Simulation summary

InSe [C2/m] / rVV10 (remark: doubtful: it relaxed to a cell whose proportions differ from the given one's by over 8%) / volume 28.0 Å³ per atom
barium molybdate [I4$_{1}$/amd, tetragonal] / HSE06+BSE / binding energy of the lowest direct exciton 2.078 eV / energy of the lowest bright exciton 3.616 eV / refractive index at 589 nm with excitons 1.857
CdZn$_{4}$Se$_{2}$Te$_{3}$ [R3m, rhombohedral], under uniaxial strain of +1% in the [1$\bar{1}$00] direction / DFT (r2SCAN) / volume 27.5 Å³ per atom
Ta3Zr5 [P4/mmm], on the lattice of Ta3Nb5 / hybrid DFT (HSE06) / theoretical band gap 0.00 eV
Sr3CaGa2 [P4/mmm] / BEEF-vdW / energy of formation -0.26 eV per atom
Zn$_{2}$Ge$_{2}$P$_{2}$SbAs [P1, triclinic], biaxially strained by +0.8% in the (001) plane / TASK / theoretical smallest direct gap 1.194 eV
PbMgSe2 [R3m] / rVV10 / theoretical smallest direct gap 1.697 eV
Li$_{2}$CuPS$_{4}$ [I$\bar{4}$, tetragonal] / WC / mean electron mass 1.18 electron masses
Sc$_{6}$BiSb$_{2}$S$_{3}$ [C2/m, monoclinic] / DFT-PBEsol / volume 20.7 Å³ per atom
ScCu$_{4}$ZnAl$_{2}$ [P4/mmm, tetragonal], in the unit cell of TiCu$_{4}$ZnAl$_{2}$ / DFT (r2SCAN) / density of states within about 0.2 eV of the Fermi level 0.342 states/eV per atom
Na$_{2}$Pt$_{2}$P$_{2}$S$_{7}$O [Cm, monoclinic] / DFT-PBEsol (remark: doubtful: the cell and its end members may not have kept one structure) / energy of mixing from NaPtPS4 and NaPtPO4 in the I4/mcm structure 9.662 meV/atom
CaSnO3 [R-3] / hybrid DFT (HSE06) / theoretical smallest direct gap 5.029 eV
NiPt [Pm$\bar{3}$m, cubic] / HISS / density of states within about 0.2 eV of the Fermi level 0.938 states/eV per atom
V$_{4}$ZnC$_{2}$P [P$\bar{6}$m2, hexagonal] / hybrid DFT (HSE06) / volume 11.3 Å³ per atom
HfMoSi [Fmmm, orthorhombic] / DFT (LDA) (remark: doubtful: it includes the strain energy of another functional's geometry) / energy of formation -0.53 eV per atom
HfZrCS [P-6m2] / WC / density of states within about 0.2 eV of the Fermi level 0.195 states/eV per atom